DFT results

HfZrSe6 (space group Pm) by derived from a calculation of effective masses (r²SCAN on HSE06+D3's structure, without spin-orbit coupling) -> r2SCAN-calculated electron mass m*e in the lightest direction of the layer plane 0.12 mₑ, r²SCAN intralayer electron mass anisotropy ratio (heaviest/lightest direction) 56.8